DFT results

Rb2ZrO3 (Pnma) by DFT-r2SCAN → elongation ratio of the Wulff shape 1.71, flatness of the Wulff polyhedron 1.01, area fraction of the dominant facet family in the Wulff shape 52 %, surface energy weighted by Wulff facet area fractions 0.47 J/m², formation energy E_f of 5 nm NPs -2.587 eV/atom, sphericity of the equilibrium crystal shape 0.89